## ZnN₆ in No. 5, Mg replacing Zn, 1 of 6 replaced
r2SCAN results
ΔE_sub: -2.16 eV

## Ga₅In₂P₇ in No. 8, Sn replacing In (site 2 of 2), 1 of 4 replaced
WC results
remark: doubtful: it includes the strain energy of another functional's geometry
ΔE_sub: 1.21 eV

## Cd2HgZn3S6 in P3m1, Cl substituting for S (next to 1 Hg and 3 Zn), 1 in 18
MACE-MPA-0+D3(BJ) (machine-learned potential) results
ΔE_sub: 0.06 eV

## InGa5Al2N8 in P-4m2, C substituting for N (next to 1 Al and 3 Ga), 1 in 16
r2SCAN+D4 results
ΔE_sub: 4.03 eV